- Zn/Ge(100)-p(2×2) (single adatom, clean surface with buckled dimers), unreacted with the surface: r2SCAN+rVV10 (remark: this method missed its lab check) E_b = E_slab + E_atom − E_slab+atom 1.25 eV
- pristine TiN(100) after an uptake of 8.4 F atoms nm⁻², recoil ejection of TiF from the surface, kick along the outward normal to the group TiF as a whole, which has 5 Ti-N bonds to the surface and whose Ti lies 1.77 Å below the highest atom, 0.71 nm² cell at 0 K: RPBE on r2SCAN geometries (remark: not checked against measurements) single-point removal energy of neutral TiF with no geometry optimization 7.37 eV
- single Al adatom at an In-substituted A-type step of Al(111), with every second edge atom replaced by In: r2SCAN+rVV10 (remark: this method missed its lab check on metal adatoms; the added element's arrangement is assumed; one such structure, met by chance) E_ads (free-atom reference) after it has entered or rearranged the surface -3.773 eV
- vacancy-compensated Y-doped Hf₀.₇₅Zr₀.₂₅O₂ (monoclinic, P21/c) with 12.5% Y on cation sites and 3.12% vacancies on O sites, stress-free, one quasi-random Hf21Zr7Y4O62 cell: r2SCAN meta-GGA (remark: not checked against measurements) direction-averaged optical permittivity 4.48
- CH₃F/Ti₅Si₃(0001) with mixed Si/Ti termination: rev-vdW-DF2 (remark: the program warned about an electronic state) shortest adsorbate-to-substrate F–Ti bond distance 2.21 Å, r_max(C–H), adsorbate-internal bonds 1.10 Å, intra-adsorbate C–F bond length 1.44 Å
- amorphous oxide of Ga and Zn in the atomic ratio 2:1, O atom (bonded to 3 Ga; 3.36 Å from the defect) at interstitial H (charge -1; as H on metal; nearest metals Ga at 1.6 Å, Ga at 2.5 Å, Ga at 2.9 Å, Ga at 3.0 Å and Ga at 3.2 Å): r2SCAN meta-GGA (remark: not checked against measurements; a learned potential made the glass; usually not the lowest form at this charge; without the cell's charged background, about 0.2 eV higher per unit of positive charge; with the core hole its sign may differ) ΔE_B(O 1s, initial state) with respect to the pristine-film O average 0.73 eV, initial-state O 1s core-level binding energy shift relative to the same atom in the defect-free structure 0.09 eV
- substrate-free HfO₂ film with a thickness of 6 cation layers, cut parallel to the (001) plane of the polar Pca21 crystal, polar axis c, 1×2 cell, with 2 × (OH⁻ added on the positive face and H⁺ added on the negative face), doped with 2 N for O and 1 O vacancy per 52 Å² cell, dopants in the middle layers: LDA on r2SCAN+rVV10 geometries (remark: not checked against measurements; the doped film is only metastable; includes a rearrangement of a face; sensitive to the arrangement of H; its sign can depend on which middle layer the dopants took) vacuum-level offset of the doped film minus that of the undoped film (positively polarized surface relative to negatively polarized surface) -0.30 eV
- NbN (niobium mononitride) (Fm3̄m), in shear on (001) along [100], other stresses relaxed: r2SCAN meta-GGA (remark: in r2SCAN the structure is unstable, or nearly so, even before it's strained) d_min(Nb–N) at peak stress (neighbor pairs of the unstrained lattice) 2.2 Å, maximum Nb–N bond length at peak stress (bonds as defined in the unstrained crystal) 2.22 Å
- amorphous oxide of Ga and Zn in the atomic ratio 5:1, O atom (bonded to 3 Ga and 1 Zn; 3.13 Å from the defect) at interstitial H (charge -1; as a hydroxyl; nearest metals Ga at 2.4 Å, Ga at 2.5 Å, Ga at 2.6 Å, Ga at 2.6 Å and Ga at 2.9 Å): r2SCAN meta-GGA (remark: such values missed their lab check; a learned potential made the glass; metals trap two of the electrons; includes a lasting rearrangement of the glass) C_Q(¹⁷O) 2.21 MHz, electric-field-gradient (EFG) asymmetry η 0.50
- alpha-quartz silicon dioxide (P3₂21), Os replacing Si, charge -1, spin 3/2, about C2 symmetry, nucleus: Os with 4 O at 1.93 to 1.94 Å, part of the defect and with the most spin: HSE06 hybrid DFT spin density integrated over the atom's Voronoi cell 2.266 electrons, integrated s spin density inside the atomic PAW sphere 0.111 electrons, p contribution to the site's PAW-sphere spin magnetisation 0.024 electrons, atomic d spin population ρ_d (PAW sphere) 2.165 electrons, f-projected spin magnetization within the atom's PAW sphere -0.006 electrons
- adsorbed NH₂NH on Ir(211) with preadsorbed CH₂CHCH₂ at 1.8 per nm², 1.09 nm² cell: optB88-vdW//rev-vdW-DF2 (remark: the same calculation in rev-vdW-DF2 missed its lab check on clean surfaces) formation energy referenced to gas-phase NH₃ and H₂ 0.36 eV, ΔE_ads relative to the clean surface (positive = weaker adsorption) 0.26 eV
- wurtzite aluminium nitride (P6₃mc), Li–S defect pair (Li_Al–S_N), charge +2, spin 3/2, about C3v symmetry, nucleus: Al with 4 N at 1.85 to 1.94 Å and 1 Li at 2.58 Å, 1.94 Å from the atom with the most spin, mean of 3 alike: DD-PBE0 on HSE06 geometries (remark: the ground state is unsure) ²⁷Al C_Q 8.69 MHz, spin density integrated over the atom's Voronoi cell 0.005 electrons
- hexagonal La2O3 (P-3m1), Cr on La's site, charge -2, spin 5/2, about C1 symmetry: r2SCAN on HSE06 geometries (remark: this charge is never the stable one; the ground state is unsure) N↑ − N↓ summed over all Cr atoms 4.38 electrons, N↑ − N↓ summed over all La atoms 0.18 electrons, N↑ − N↓ summed over all O atoms 0.44 electrons
- amorphous oxide of In and Ga in the atomic ratio 1:1, In atom (bonded to 5 O at 2.07 to 2.25 Å) (the higher in coupling of 2 such), defect-free, quenched sample 8: HSE06 on r2SCAN geometries (remark: such values missed their lab check, which had only other elements; a learned potential made the glass) ¹¹⁵In NMR quadrupolar coupling parameter C_Q 319 MHz
- a regular Si-Si bond near the interface of SiO2 on relaxed Si0.25Ge0.75(001), 0.7 Å into the Si0.25Ge0.75 from interface 2, total charge 0, reaction: Si-Si + H2O → Si-OH + H-Si: r2SCAN meta-GGA (remark: one path at one site in one model; the bonds that change differ from those named; the reactants have a lower arrangement; not checked against measurements) activation barrier in the forward direction 1.73 eV, reaction energy, ΔE 0.19 eV
- aqueous reaction of HF with Si(OH)₃–NH₂ (a molecular model of silicon nitride) to cleave the Si–N linkage, 4 further explicit waters, etchant at 1 mol/L, associative path: LC-ωPBE-D3(BJ)/SMD//B3LYP-D4 (remark: this method missed its lab check; the change with temperature is unreliable; ωB97M-V's Si-N barriers are far below those from measured etch rates) log10 of the pseudo-first-order Eyring rate constant per bond in s⁻¹ at 80 °C and 1 mol/L etchant 9.2
- diamond (carbon), B–C defect pair (B_C–Cᵢ), charge 0, spin 1/2, about Cs symmetry, nucleus: C with 4 C at 1.49 to 1.55 Å, 3.41 Å from the atom with the most spin, mean of 2 alike: HSE06 hybrid DFT smallest-magnitude principal component of the carbon-13 HFC tensor 12.2 MHz, A(¹³C) principal value (second largest in magnitude) 12.3 MHz, ¹³C hyperfine principal value A_zz (largest in magnitude) 17.1 MHz, core contribution to A_iso(¹³C) -1.09 MHz
- tetragonal SrTiO₃(001) surface with SrO termination, bare to begin with, plus 9.9 adsorbed HF per nm², removal of one surface atom as TiF4(g), 1.21 nm² cell: rev-vdW-DF2//r2SCAN+rVV10 (remark: not checked against measurements; a rebuilt layer, which a real surface needn't reach; an upper bound) energy of removal at the most favourable site found, using surface ligands where any are needed 5.17 eV
- amorphous ZrO2, reaction Zr-O + CH3OH → Zr-OCH3 + H-O of one molecule with one Zr-O bond, at one 2.18 Å bond picked for a low product, with the attacked Zr bonded to 6 O, and the leaving O to 4 Zr at angles of 100°, 103° and 106° to the bond, at the transition state: r2SCAN+rVV10 (remark: a learned potential made the glass; other bonds change too; the attacked bond doesn't fully break) imaginary frequency ω_i of the unstable mode in an otherwise rigid glass 898 cm-1, distance between the attacked Zr and the leaving O 2.14 Å, distance from the molecule-derived O to the attacked Zr site 2.66 Å, interatomic distance between the reacting molecule's O and the migrating H 1.18 Å, interatomic distance between the departing O and the migrating H 1.31 Å
- SiH₃(ads) on Mo(110) with an initial acetylacetonate coverage of 2.3 per nm², 1.75 nm² cell, acac: acetylacetonate: rev-vdW-DF2 (remark: this method missed its lab check on clean surfaces; the layer has a lower arrangement that the search missed) formation energy referenced to gas-phase SiH₄ and H₂ -1.92 eV
- Sn substituting for Zn near the a-Al₂O₃/a-InGaZn₄O₇ interface, 0.3 Å into the amorphous Al2O3 from interface 2, at a site bonded to 3 O: HSE06 hybrid DFT (remark: one site in one model; a metastable level; this method missed its lab check) trap energy E_T − E_V for the +1/0 transition, with respect to the a-Al₂O₃ valence band 1.78 eV, (+1/0) charge transition level below the CBM of amorphous Al₂O₃ 3.66 eV
- θ-Al2O3 (C2/m), F on O's site next to Hf on Al's site, charge -1, spin 1/2, on the O site with 3 Al at a mean 1.83 Å and the Al site with 6 O at a mean 1.93 Å, about C1 symmetry, nucleus: Al with 5 O at 1.85 to 2.03 Å, 2.86 Å from the atom with the most spin: DD-PBE0 on HSE06 geometries ²⁷Al C_Q -4.39 MHz, spin density integrated over the atom's Voronoi cell 0.151 electrons
- rock-salt MgO with 1 Li in place of Mg and 1 F in place of O in a 16 f.u. cell, lowest arrangement found, stress-free, space group I4mm, pseudocubic axes a ≤ b ≤ c, single domain at 0 K and fixed strain: DFT (PBEsol) (remark: not checked against measurements; r2SCAN+rVV10 misses the rise in permittivity seen in real (Be,Mg)O films) dielectric constant along c between fields of ±1 MV/cm 10.5, P_c(E_c = 1 MV/cm) − P_c(0) for a field along c 0.84 μC/cm², W_st (1 MV/cm, E ∥ c) 0.42 J/cm³
- 4H-carborundum, Be–Mg defect pair (Be_Si–Mg_Si), in its lowest form at each charge: DD-r2SCAN (remark: the spin is unsure; not checked against measurements) lowest eigenvalue of the elastic dipole tensor in charge state -1, with the Fermi level at the VBM (positive for lattice expansion) 0.5 eV, middle of the three eigenvalues of the elastic dipole P, charge state q = -1, Fermi level pinned at the VBM, P > 0 for expansion 9.4 eV, largest principal value of the elastic dipole tensor in charge state -1 with the Fermi level at the VBM (positive for lattice expansion) 18.8 eV